PtCu2 [P-3m1], (11-20) surface, 6.7 Å film by r²SCAN+SOC (remark: doubtful: it includes the strain energy of another functional's geometry) → surface energy γ 1.95 J/m^2